Formula	Space group	Case	Method	Remark	Result	observed
Pb3 S3 Se1 Sn1	Cm	neutral Pb antisite on the Sn site (next to 6 S), 48-atom supercell	optB88-vdW	-	theoretical largest energy gap near the Fermi level 0.437 eV; theoretical gap between the highest occupied and lowest unoccupied levels 0.437 eV	-
Mg1 Te3 Zn2	C222_1	(110) face, 5.9 Å thick film	HSE06	-	surface energy γ 0.31 J/m^2	-
Al5 Fe6 Mn1	-	(010)-oriented slab, approximately 12 Å thick, {110} in cubic notation, with magnesium replacing the outermost aluminum	r2SCAN	doubtful	magnetization M 0.89 Bohr magnetons per atom	-
As1 Pt3 Y1	I4mm	(100) face, 8.0 Å thick film	PBEsol	-	WF 4.06 eV	-
Ga3 Ir1 Y2	P6_3/mmc	(10-10) face, 14.1 Å thick film	r2SCAN+SOC	doubtful: it includes the strain energy of another functional's geometry	surface energy γ 1.18 J/m^2	-
NbCo2Cu	Fm-3m	neutral Co vacancy, 32-atom cell	OFR2	-	average DOS within approximately ±0.4 eV of the Fermi level 0.650 states/eV per atom	-
Ge5Si4C	Cm	neutral Si vacancy (site 3 of 4), 30-atom cell, from the pure elements	PET-OMAD-S (machine-learned potential)	-	defect formation energy 0.91 eV	-
O2 Si1	Ibam	Re-on-Si substitution (site 1 of 2), 1 out of 12	PBEsol	-	theoretical largest energy gap near the Fermi level 2.792 eV; theoretical gap between the highest occupied and lowest unoccupied levels 0.650 eV	undoped O2 Si1 (phase not stated): band gap 9.0 eV (300 K)
CoPt5	P4/mmm	(110) surface, 7.7 Å film	HSE06	-	average DOS within approximately ±0.2 eV of the Fermi level 0.449 states/eV per atom; spin polarization ratio near the Fermi energy -4.29 %; largest atomic spin magnetic moment 2.541 μ_B	-
Bi1 Ge2 Sb3 Te8	Cm	Sn-on-Sb substitution (site 2 of 3), 1 out of 9	N12	doubtful: it includes the strain energy of another functional's geometry	substitution energy E_sub -0.19 eV	-
Fe1 Pd6 W1	P4/mmm	neutral Pd antisite on the Fe site, relative to the pure elements, supercell of 32 atoms	r2SCAN	doubtful: the run may have ended in a false, metastable or unconverged electronic or spin state	defect formation energy -0.44 eV	-
Y5PdIn4	P4/mmm	(101) surface, 13.8 Å film	PBEsol	-	WF 3.66 eV	-
NiWO4	P21/c	(010) surface, 7.0 Å film	vdW-DF-cx	doubtful: it includes the strain energy of another functional's geometry	surface energy γ 1.19 J/m^2	-
Ni3 Ti1	P6_3/mmc	-	RPA@PBEsol	doubtful: it includes the strain energy of another functional's geometry	mixing energy relative to Ti and Ni in the P63/mmc structure -445.3 meV atom⁻¹	-
C4 Ta3 Ti1	R-3m	(11-20) face, 4.7 Å thick film	PBEsol	-	theoretical E_gap 0.00 eV	-
Ba1 In1 Zn1	C2/m	(010) face, 5.0 Å thick film	PBEsol	-	WF 2.72 eV	-
In3 Te4	R-3m	Pb-on-In substitution (site 1 of 2), 1 out of 12	r2SCAN	-	average DOS within approximately ±0.4 eV of the Fermi level 0.208 states/eV per atom	-
Rh4 Si1 Sn1 Zn2	P4/mmm	-	PBEsol	-	average DOS within approximately ±0.4 eV of the Fermi level 0.321 states/eV per atom	-
Ca6 O8 Ti1	Fm-3m	N-on-O substitution (5-fold site), 6.25% N substitution	LAK	-	total spin magnetic moment of the cell 1 μ_B	-
Ag2 Ge1 Hg1 S1 Te3	Cm	Cl-on-S substitution, 1 out of 4	r2SCAN+rVV10	doubtful	substitution energy E_sub 0.13 eV	-
S3 Sn2	P2_1/m	2D sheet, 1-layer slab	r2SCAN+rVV10	-	mean nearest-neighbour (NN) spacing 2.560 angstrom; thickness d from the bottommost to the topmost atom 3.803 angstrom; lattice constant a 3.698 angstrom; lattice parameter b 10.59 angstrom	-
Nb5 Te1	Cmmm	-	r2SCAN	-	lattice constant a 4.588 angstrom; lattice parameter b 13.77 angstrom; lattice parameter c 3.514 angstrom; D_calc 8.858 g/cm3; mean nearest-neighbour (NN) spacing 2.864 angstrom; shortest nearest-neighbor distance 2.859 angstrom	-
TiNi9Si2	P4/mmm	neutral Ni vacancy (site 2 of 4), 48-atom cell	LDA	-	average DOS within approximately ±0.4 eV of the Fermi level 0.606 states/eV per atom	-
NiCu4Al2	R3m	Pd substituting for Cu (site 1 of 4), 25% Pd	r2SCAN+rVV10	-	average DOS within approximately ±0.4 eV of the Fermi level 0.429 states/eV per atom	-
Gd1 I1 S1	-	Bi-on-S substitution in a sheet, 1 out of 12	HISS	doubtful	VBM depth below vacuum 6.40 eV	-
Hg1 P1 Sb1	P3m1	Si-on-P substitution, 1 out of 24	r2SCAN	-	average DOS within approximately ±0.4 eV of the Fermi level 0.286 states/eV per atom	-
Ta5VC3	P3m1	neutral Ta vacancy (site 1 of 5), 36-atom cell, from the pure elements	r2SCAN+SOC	doubtful: it includes the strain energy of another functional's geometry	defect formation energy 5.32 eV	-
Nb3S4	P63/m	N substituting for S (6-fold site), 1 in 16	PET-OMat-S (machine-learned potential)	-	substitution energy E_sub 1.30 eV	-
Al3 Co4 Ni1	Cmmm	-	SevenNet-0 (machine-learned potential)	-	bulk elastic modulus 157 GPa	-
As3 Ga5 Sb2	I-4m2	neutral Sb-site vacancy, relative to the pure elements, supercell of 30 atoms	SCAN+rVV10	doubtful: it includes the strain energy of another functional's geometry	defect formation energy 2.91 eV	-
S1 Sb4 Te5	C2/m	-	HLE16	-	me* 0.16 m_0	-
Fr2 Li3 Na1 P2	Pm	-	HSE06	-	volume per atom 27.6 Å³/atom	-